PBEsol gives AgAuCuSn (P21/m) a min. optical phonon freq. at Γ (imag. as negative) of 37.94 cm⁻¹. PET-MAD-S 1.6 (machine-learned potential) predicts that a neutral indium vacancy in Hf$_{6}$In$_{2}$N (Fm$\bar{3}$m, no. 225) (36 atoms per supercell, pure elements as reference) has a formation energy of 3.50 eV. WC predicts that zinc gallate spinel has a calculated largest gap near E$_{F}$ of 2.560 eV and a calculated HOMO-LUMO gap of 2.560 eV. r2SCAN gives iridium at the platinum position (site 2 of 3) in Fe$_{2}$Pt$_{5}$Ni$_{3}$ (P4/mmm, no. 123) (with 10% iridium) an a of 2.710 Å, a lattice constant c of 18.23 Å, a doped-site bond distance d$_{avg}$, averaged over the 12 nearest neighbours of 2.631 Å and a volumetric strain based on volume per atom of -0.424 %. HSE06 gives TiCoNiAl$_{5}$ (I4mm, no. 107) a calculated energy band gap of 0.00 eV. TASK gives Na$_{2}$SnI$_{3}$Cl (Amm2, no. 38) a hole effective mass (harmonic mean over directions) of 1.155 m_e. r2SCAN predicts that BaZrAs$_{2}$O$_{8}$ (C2/m, no. 12) has an a of 8.631 Å, a b lattice parameter of 5.590 Å and a lattice constant c of 7.992 Å. PET-OMAD-S (machine-learned potential) predicts that the (11-20) surface of SrLaAg2Ge2 (P-3m1) (4.5 Å film) has a γ$_{surf}$ of 0.97 J/m2.